Simulation summary

When BF2 (P21/c) is calculated with PET-OMAD-S+D3(BJ) (machine-learned potential), the lowest optical phonon at the zone centre (negative if imaginary) is 42.06 cm⁻¹.
We ran GGA-PBEsol on CrB-type NbB and found that its lowest optical phonon at the zone centre (negative if imaginary) is 227.3 cm⁻¹.
We ran HSEsol on Ag2Cu (P4/nmm) and found that its lowest optical phonon at the zone centre (negative if imaginary) is 64.73 cm⁻¹.
We ran GGA-PBEsol on tetragonal Ir5Pt3 (P4/mmm) (at a pressure of 2.5 GPa) and found that its lowest optical phonon at the zone centre (negative if imaginary) is 52.53 cm⁻¹.
We ran PET-OMAD-S+D3(BJ) (machine-learned potential) on beta-As2Te3 (-1.6% (0001) biaxial strain) and found that its lowest optical phonon at the zone centre (negative if imaginary) is 68.10 cm⁻¹.
We ran DFT-LDA on kawazulite (Bi2Te2Se) (-3% uniaxial deformation along [1-100]) and found that its lowest optical phonon at the zone centre (negative if imaginary) is 42.20 cm⁻¹.
When tetragonal RhPdZnAl (P4mm) (+1.5% uniaxial deformation along [110]) is calculated with GGA-PBEsol, the lowest optical phonon at the zone centre (negative if imaginary) is 119.8 cm⁻¹.
We ran MACE-MPA-0 (machine-learned potential) on tetragonal NbNi4Al5 (P4/mmm) and found that its lowest optical phonon at the zone centre (negative if imaginary) is 86.35 cm⁻¹.